Computed values

Calculations on the aqueous cleavage of the In-As bond of In(OH)2(H2O)-AsH2 (a cluster model of InAs) by HF (no further explicit waters, etchant at 1 mol/L, a path on which the metal first binds the new group) with r²SCAN-D4/SMD//B3LYP-D4 (remark: this method missed its lab check; the change with temperature is unreliable; the metal has fewer neighbors than in many solids, so may react far more easily than its film; the metal may hold too few waters; ωB97M-V's barriers on metals are below measured ones) yield a decadic logarithm of the Eyring–Polanyi rate per bond in s⁻¹ at 80 °C with etchant at 1 mol dm⁻³ of -3.4. Calculations on the hydrolytic splitting of the Ge–Ge bond of the Ge model cluster GeH(GeH3)2-GeH3 in water with the help of NH3 (with 3 extra water molecules treated explicitly, 1 mol L⁻¹ etchant, direct pathway involving no adduct) with PBE0-D3(BJ)/SMD//B3LYP-D4 (remark: this method missed its lab check; the change with temperature is unreliable; ωB97M-V's barriers for Ge and SiGe are far above those from measured etch rates) yield a decadic logarithm of the Eyring–Polanyi rate per bond in s⁻¹ at 80 °C with etchant at 1 mol dm⁻³ of -8.7. Calculations on aqueous-phase rupture of the Si–O linkage by the HF2⁻ ion in a silylated oxide or low-permittivity film modeled as the cluster Si(CH2Cl)(CH3)2-OSiH3 (microsolvated by 3 extra waters, 1 mol/L etchant, associative route) with PBE0-D3(BJ)/SMD//B3LYP-D4 (remark: this method missed its lab check; the change with temperature is unreliable) yield a decadic logarithm of the Eyring–Polanyi rate per bond in s⁻¹ at 80 °C with etchant at 1 mol dm⁻³ of -0.9. Calculations on the aqueous cleavage of the Si-O bond of Si(OH)2F-OH by water (3 further explicit waters, in pure water, associative path) with ωB97M-V/C-PCM//B3LYP-D4 (remark: this method missed its lab check; the change with temperature is unreliable) yield a base-10 logarithm of the per-bond Eyring rate (s⁻¹) in neat water at 80 °C of 1.4 and a base-10 logarithm of the per-bond Eyring rate (s⁻¹) in neat water at 160 °C of 1.7.